DFT results

C13H10N4Te5 in C2 | r2SCAN+D3(BJ)-ATM | harmonic mean of the directional hole effective masses: 1.238 m0
orthorhombic ordered SnSe$_{0.5}$Te$_{0.5}$ in Pmn2$_1$, ε_[100] = +1.6%, uniaxial | r²SCAN | harmonic mean of the directional hole effective masses: 0.194 m0
monoclinic ordered WSe$_{0.25}$Te$_{1.75}$ in Pm, under uniaxial strain of +2.4% in the [100] direction, other dimensions fixed | r2SCAN+rVV10 | harmonic mean of the directional hole effective masses: 1.143 m0 | uniaxial stress (+ tensile, − compressive): 3.190 GPa
tetragonal BaLi$_2$SiO$_4$ in I$\bar{4}$2m, biaxially strained by -2% in the (100) plane | TASK (remark: doubtful) | harmonic mean of the directional hole effective masses: 1.214 m0
monoclinic Al$_2$Ag$_2$S$_3$Te in C2, ε_[001] = -0.8%, uniaxial | MS-PBEl (remark: doubtful) | harmonic mean of the directional hole effective masses: 1.389 m0
monoclinic AuSrO$_2$ in C2/m | mBJ | harmonic mean of the directional hole effective masses: 0.930 m0
Na2TlAsO4 in I-42m, on the lattice of Na2TlPO4 | GGA-PBEsol | harmonic mean of the directional hole effective masses: 1.351 m0 | elastic stiffness constant C$_{11}$: 127.3 GPa | elastic stiffness constant C$_{12}$: 59.11 GPa | elastic stiffness constant C$_{13}$: 55.52 GPa | elastic stiffness constant C$_{33}$: 65.46 GPa
triclinic C$_{10}$H$_8$Cl$_2$F$_2$N$_2$Pt in P$\bar{1}$, at 1 GPa | HISS (remark: doubtful) | harmonic mean of the directional hole effective masses: 7.112 m0
CsCl-type SrO | TASK (remark: doubtful) | harmonic mean of the directional hole effective masses: 1.135 m0
monoclinic Cr$_2$GaNaO$_8$ in C2/m, biaxially strained by +1.2% in the (100) plane | GGA-PBEsol (remark: doubtful) | harmonic mean of the directional hole effective masses: 2.145 m0
MgGeS3 in Pnma | AM05 | harmonic mean of the directional hole effective masses: 0.308 m0
triclinic Nb$_2$O$_5$ in P$\bar{1}$, at 8 GPa | r2SCAN+D3(BJ) | harmonic mean of the directional hole effective masses: 1.087 m0
rhombohedral SnCaC$_2$O$_6$ in R$\bar{3}$, biaxially strained by +3% in the (0001) plane | LDA | harmonic mean of the directional hole effective masses: 2.237 m0 | ΔE vs. the undeformed cell: 7.353 meV/atom | average in-plane stress (σ$_{xx}$ + σ$_{yy}$)/2 (tensile > 0): 3.207 GPa
C6H9N5Pd in P-1, at 2 GPa | HSE06+D3(BJ) (remark: doubtful) | harmonic mean of the directional hole effective masses: 3.136 m0
tetragonal TlHBr$_2$ in I4/mcm, +3% [110]/[001] shear strain | TASK | harmonic mean of the directional hole effective masses: 0.737 m0
orthorhombic-II HfO$_2$ | r²SCAN | harmonic mean of the directional hole effective masses: 1.057 m0
hexagonal SrHOI in P6$_3$mc | r²SCAN | harmonic mean of the directional hole effective masses: 0.889 m0
monoclinic C$_4$H$_4$N$_8$O$_2$ in P2$_1$/c, ε_[001] = +1.2%, uniaxial | HISS (remark: doubtful) | harmonic mean of the directional hole effective masses: 3.691 m0
rhombohedral IrKTe$_2$ in R$\bar{3}$m | LDA (remark: doubtful) | harmonic mean of the directional hole effective masses: 1.200 m0
rhombohedral ScLiO$_2$ in R$\bar{3}$m | PBEsol+U | harmonic mean of the directional hole effective masses: 1.129 m0
monoclinic TaRbCl$_6$ in C2/m | GGA-PBEsol (remark: doubtful: it relaxed to a cell whose proportions differ from the given one's by over 8%) | harmonic mean of the directional hole effective masses: 1.692 m0 | VRH shear modulus G: 4.52 GPa | Hill Young's modulus E$_H$: 11.92 GPa | ν$_{VRH}$: 0.319 | v$_L$ (polycrystal): 2.200 km/s
monoclinic Al$_2$NaS$_3$I in Cm, at the lattice parameters of AgAl$_2$S$_3$I | vdW-DF-C09 (remark: doubtful) | harmonic mean of the directional hole effective masses: 0.762 m0
Cd2HfZrN4 in P2/m, #10 | r²SCAN (remark: doubtful) | harmonic mean of the directional hole effective masses: 0.610 m0
orthorhombic Cs$_3$SbO$_4$ in Imm2 | GGA-PBEsol (remark: doubtful) | harmonic mean of the directional hole effective masses: 3.552 m0